Computed values

tetragonal Au₂Cu₂Sn [P4/mbm], (100) surface plane, 10.4 Å film by LDA → vacuum work function 4.75 eV
tetragonal LaNbOP [P4/nmm], (100) surface plane, 12.0 Å film by MS0 (remark: doubtful: it includes the strain energy of another functional's geometry) → surface formation energy 1.38 J m-2